Simulation summary

| compound | system | method | remark | most strongly bound state energy found, relative to the isolated reactants [eV] |
|---|---|---|---|---|
| 5-coordinate surface site on α-AlF<sub>3</sub>(01-12) | ligand transfer F* + BCl3 → Cl* + BFCl2, which hands Cl to a top Al atom (originally bonded to 5 F), periodic surface cell, 1.92 nm² in area | ωB97M-V//r2SCAN+rVV10 | not checked against measurements | -1.51 |